DFT results

When the reaction Si-CH3 + H2S → Si-SH + CH4 of one molecule with one Si-CH3 bond in hydrogenated amorphous silicon carbon nitride (SiCN:H) with 39 at.% H (model composition Si36N22C28H54) (at one 1.86 Å bond picked as typical, with the attacked Si bonded to 2 N and 2 C, and the leaving C to 3 H and 1 Si at angles of 110°, 111° and 112° to the bond) is calculated with r2SCAN on r2SCAN+rVV10 geometries (remark: not checked against measurements; the glass is a bond-switching model), the E(pre-reaction complex) − E(empty glass) − E(free molecule) is 0.09 eV.
When the reaction PH2(tBu) → C4H10P* + H* (by P-H scission, with the H going to the surface's N or O, opening one of the surface's Si-N bonds; PH2(tBu) = (tert-butyl)phosphine) on amorphous Si2N2O with 1.7 NH2, 3.4 OH and 3.4 NH per nm² (1.18 nm² cell, gas at 10 Pa) is calculated with transition-state theory on ωB97M-V//r2SCAN+rVV10 (remark: r2SCAN+rVV10 missed its lab check on sticking probabilities; its edge-sharing tetrahedra may be unusually reactive; one patch of a glass that a learned potential made; the slab has a lower form), the E_a(from adsorbed state, 250 °C) in the Arrhenius rate law is 1.93 eV, the common logarithm of the forward reaction rate coefficient (per second, from the adsorbed state) at 250 °C is -7.1, the log10 of the backward rate constant (s⁻¹) at 250 °C is -4.1 and the log10 of the forward rate per site in s⁻¹ at 250 °C, ignoring the reverse reaction is -14.4.
When W at the coincidence interface of Rh(111) with β-Si3N4(0001) (one solute atom per 1.56 nm², matched at 25:3 surface cells, rotated by 30°, Si3N4 strained by 2% and 2%) is calculated with PBEsol (remark: the same calculation in r2SCAN missed its lab check; an idealized interface, with no sites tried inside the Si3N4; includes a transfer of charge that parted faces wouldn't have), the Rice-Wang change in work of separation per solute atom, solute on the Si3N4 fracture surface (negative if embrittling) is 3.42 eV.
We ran HSE06 on r2SCAN geometries on an In atom (neighbours O at 2.04, 2.04, 2.05 and 2.06 Å; H at 2.10 Å; nearest metal Zn at 3.10 Å; 2.1 Å from the defect) at interstitial H (charge 0; as H on metal; nearest metals Zn at 1.7 Å, In at 2.1 Å, In at 3.0 Å, In at 3.1 Å and In at 3.2 Å) in amorphous In-Zn oxide (In:Zn = 5:1) (remark: a learned potential made the glass; the structure isn't a minimum in HSE06; this form is never the stable one in HSE06) and found that its integrated s spin density within the atom's PAW sphere is -0.009 electrons, its on-site p spin magnetisation within the PAW radius is -0.007 electrons and its on-site d spin population (PAW sphere) is 0.009 electrons.
When atomic I adsorbed on Si-terminated CoSi2(111) precovered with 7.2 I per nm² (1.12 nm² cell) is calculated with RPBE//rev-vdW-DF2 (remark: the same calculation in rev-vdW-DF2 missed its lab check on clean surfaces), the chemisorption or physisorption energy (negative if bound) is -1.06 eV and the adsorption energy relative to that on the clean surface (positive = destabilized) is 0.91 eV.
When the gas-phase reaction Hf(MeCp)2(CH3)2 + cyclo[OSiH2OSiH2OSiH2] → Hf(OSiH2OSiH2OSiH2CH3)(MeCp)2(CH3) (second reactant: a molecular model of a siloxane ring of three Si; surface modeled: silica) is calculated with ωB97X-D3(BJ), the bond distance d(Si–O) (reactant 2, reacting bond) is 1.64 angstrom, the Mayer bond order of the reacting Si-O bond in the second reactant is 1.11 and the Hirshfeld atomic charge of Si at the reaction center in reactant 2 is 0.51 e.
We ran r2SCAN on HSE06 geometries on Ti_Si-V_C in 4H-silicon carbide in #186 (4H polytype, charge -1, spin 1/2, on the hexagonal site of C and the quasi-cubic site of Si, about Cs symmetry, nucleus: Si with 4 C at 1.85 to 1.89 Å, 3.12 Å from the atom with the most spin, mean of 2 alike) (remark: the isotropic part lacks core polarization) and found that its ²⁹Si a_iso is -11.2 MHz and its anisotropic ²⁹Si hyperfine constant b (A∥ = a + 2b) is 0.40 MHz.
When an In atom (with a share of the trapped electrons; neighbours O at 2.11, 2.18, 2.19 and 2.39 Å; nearest metal In at 2.72 Å; 3.56 Å from the defect) at interstitial H (charge -1; as a hydroxyl; nearest metals Ga at 2.4 Å, Zn at 2.6 Å, In at 2.8 Å, Zn at 3.3 Å and Zn at 3.4 Å) in reduced-density amorphous InGaZnO4 (ρ = 4.75 g cm⁻³) is calculated with HSE06 on r2SCAN geometries (remark: such values missed their lab check, which had only other elements; a learned potential made the glass; metals trap two of the electrons, and in HSE06 such forms are almost never as stable as charge +1; includes a lasting rearrangement of the glass), the indium-115 quadrupolar coupling C_Q is -321 MHz and the quadrupole asymmetry parameter η is 0.53.
When the [GaCl5]²⁻ dianion in the aqueous phase (trigonal bipyramidal, singlet) is calculated with ωB97M-V/SMD//B3LYP-D4 with no outer waters, the highest occupied molecular orbital (HOMO) energy is -9.205 eV, the lowest unoccupied molecular orbital (LUMO) energy (state may be diffuse) is 0.462 eV, the solvation energy from a continuum solvent model is -685.3 kJ mol⁻¹ and the dipole moment about the center of mass is 0.01 D.
We ran RPBE ΔSCF on r2SCAN+rVV10 geometries on an S atom (in C4H9S; bonded to C, and to 3 Rh of the surface) of reacted BuSH (split into C4H9S (on Rh) and H (on Rh)) on bare Rh(111) (coverage 1.01 per nm²) (remark: its lab check passed, but had no case like this; other products may be lower) and found that its sulfur 2p3/2 electron binding energy below the Fermi level after calibration against a single experimental peak is 162.88 eV.
When an As_N center in wurtzite aluminum nitride (charge +3, spin 1/2, about C1 symmetry, nucleus: Al with 4 N at 1.87 to 1.97 Å, 3.13 Å from the atom with the most spin) is calculated with DD-PBE0 on HSE06 geometries (remark: the isotropic part lacks core polarization), the ²⁷Al isotropic hyperfine coupling constant is 10.3 MHz and the axial part b of the aluminum-27 hyperfine interaction (A∥ = A_iso + 2b) is 1.21 MHz.
When tungsten in #229 (in shear on (123) along [-1-11], other stresses relaxed) is calculated with r2SCAN, the elastic strain energy per atom at a shear strain of 19.2% is 243.3 meV atom⁻¹ and the elastic strain energy per atom at a shear strain of 21% is 275.4 meV atom⁻¹.
When gaseous IrO(OH) (name: hydroxooxoiridium) is calculated with ωB97X-D3(BJ), the Hirshfeld atomic charge of Ir is 0.21 e, the Hirshfeld net atomic charge of the lone O substituent at the central Ir is -0.18 e and the Hirshfeld charge on the hydroxyl group is -0.03 e.
When Cu2Al3 in P-3m1 ((0001) top surface, current along [11-20], single crystal with fully diffuse surfaces) is calculated with r2SCAN + a Boltzmann size-effect model (remark: not checked against measurements; its bulk resistivity comes from a calculation that missed its lab check), the 295 K resistivity of a 5 nm-thick film is 22.0 μΩ·cm, the 295 K resistivity of a 10 nm-thick film is 14.3 μΩ·cm and the 295 K resistivity of a 20 nm-thick film is 10.1 μΩ·cm.
When the reaction Si-Si + HF → Si-F + H-Si of one molecule with one Si-Si bond in silicon-rich amorphous SiN:H containing 13 at.% hydrogen (modeled as Si52N56H16) (at one 2.6 Å bond picked for a low transition state, with the attacked Si bonded to 2 N and 2 Si, and the leaving Si to 1 N and 3 Si at angles of 109°, 112° and 126° to the bond) is calculated with r2SCAN+rVV10 (remark: the glass is a bond-switching model), the ZPE correction to the energy of the reactant complex (relative to the isolated molecule and pristine glass) is 0.06 eV, the zero-point vibrational energy (ZPVE) correction to the saddle-point energy relative to the free molecule and the gas-free glass is -0.06 eV and the zero-point contribution to the energy of reaction (referenced to the isolated molecule and pristine glass) is 0.05 eV.
When a Zn atom (bonded to 5 O; 3.75 Å from the defect) at an O vacancy holding two H (charge +2; as one H on metal and a hydroxyl; the missing O was bonded to 2 Ga and 1 Zn; nearest metals Ga at 1.8 Å, Zn at 1.9 Å, Ga at 2.0 Å, Ga at 3.2 Å and Ga at 3.4 Å) in amorphous oxide with a metal composition of In:Ga:Zn = 1:1:4 is calculated with r2SCAN (remark: such values missed their lab check; a learned potential made the glass), the ⁶⁷Zn NQCC (C_Q) is 15.6 MHz and the quadrupole asymmetry parameter η is 0.41.
We ran r2SCAN + harmonic transition-state theory on diffusion of interstitial hydrogen in tantalum in #229 (no tunneling) (remark: this method missed its lab check on activation energies) and found that its base-10 logarithm of the diffusivity D (m²/s) at 100 °C is -9.1, its base-10 logarithm of the diffusivity D (m²/s) at 400 °C is -8.1, its base-10 logarithm of the diffusivity D (m²/s) at 800 °C is -7.5, its activation energy for diffusion from the Arrhenius slope at 400 °C is 0.19 eV and its log10 of the diffusion pre-exponential factor D_0 (m²/s) at 400 °C is -6.7.
We ran LDA on monoclinic (P21/c) Hf0.5Zr0.5O2 with La on 6.25% of the cation sites, Ge on 3.12% of the cation sites and compensating vacancies on 1.56% of the O sites (stress-free, one quasi-random Zr15Hf14La2GeO63 cell) and found that its ⟨ε^S⟩, static relative permittivity is 19.3, its lowest eigenvalue of the clamped static dielectric tensor is 16.2, its median principal value of the static relative permittivity tensor, constant strain is 20.2 and its highest principal component of the static clamped-strain permittivity is 21.6.
When a TiCl3 adsorbate on γ-phase TiAl(110) with Al termination is calculated with r2SCAN+rVV10//rev-vdW-DF2 (remark: the same calculation in rev-vdW-DF2 missed its lab check on binding energies; the energy of spin polarization is rev-vdW-DF2's; the slab's lower magnetic state isn't used), the harmonic Gibbs free energy of adsorption at 10 Pa and 200 °C is -1.34 eV, the harmonic Gibbs free energy of adsorption at 10 Pa and 300 °C is -1.07 eV and the harmonic Gibbs free energy of adsorption at 10 Pa and 400 °C is -0.80 eV.
We ran PBEsol on wurtzite Al0.83Sc0.17N with La on 12.5% of the cation sites (stress-free, one quasi-random Al34Sc8La6N48 cell) and found that its static dielectric tensor component ε_11 = ε_22 at constant strain (3 ∥ c) is 12.00 and its static dielectric constant along c at fixed strain is 15.69.
When the gas-phase dissociation Zn(allyl)Me⁻ → ZnMe + allyl⁻ is calculated with ωB97M-V//ωB97X-D3(BJ) (remark: not checked against measurements; the ion is at best metastable), the 0 K dissociation energy is 1.67 eV.
When P in place of one Ru atom in the top plane of the Ru(10-10) surface is calculated with rev-vdW-DF2 (remark: this method missed its lab check on pure metals), the substitution energy E_sub with PH3 gas minus 3/2 H2 as the P reservoir and solid Ru as the Ru reservoir is -2.31 eV and the energy of segregation from the corresponding site 4.6 Å deep to this site (negative if favorable) is -2.61 eV.
When the aqueous cleavage of the Si-Si bond of SiH(OSiH3)2-SiH3 (a cluster model of silicon's native oxide) by HF (3 further explicit waters, etchant at 1 mol/L, associative path) is calculated with PBE0-D3(BJ)/SMD//B3LYP-D4 (remark: this method missed its lab check; in ωB97M-V/SMD it lies below a neighboring minimum, so is no barrier from that side), the Gibbs energy ΔG of transition state 3 (involving 2 hydrogen transfers) at 25 °C referenced to the reactants at infinite separation is 66.5 kJ mol⁻¹.
We ran r2SCAN+rVV10 on a Cl atom (bonded to Si; accepting an H bond from O) of intact adsorbed SiH2Cl2 on non-crystalline Al2O3 carrying 7.2 OH per nm² of surface (coverage 0.90 per nm²) (remark: one small patch, and a learned potential made the glass; the surface is metastable, as it has a lower form; a bond of the surface opens) and found that its interatomic distance between bonded Cl and Si atoms is 2.07 angstrom, its d(H···A) of the H-bond accepted from O is 2.58 angstrom and its height above the topmost non-hydrogen atom of the adsorbate-free surface is 1.3 angstrom.